{"formula": "SrLaAu2P2", "sg": "P-3m1", "xc": "DFT (PBEsol)", "mean atomic volume [Å³/atom]": 22.1}
{"formula": "hexagonal Sb₂Te", "sg": "P-3m1, No. 164", "case": "biaxially strained by -0.75% in the (10-10) plane", "xc": "rVV10", "mean atomic volume [Å³/atom]": 33.4}
{"formula": "Cd₃HgZn₂Te₆", "sg": "P3m1, No. 156", "xc": "PET-OMat-S (machine-learned potential)", "mean atomic volume [Å³/atom]": 34.1}
{"formula": "ordered Mg₀.₂₅Hg₀.₇₅S₀.₅Se₀.₅", "sg": "Fmm2, No. 42", "xc": "PET-OMat-S (machine-learned potential)", "mean atomic volume [Å³/atom]": 27.8}